Computed values

[r2SCAN+D3(BJ)-ATM+SOC] trigonal RbKCsRhH₆ in P3m1: formation enthalpy = -0.37 eV/atom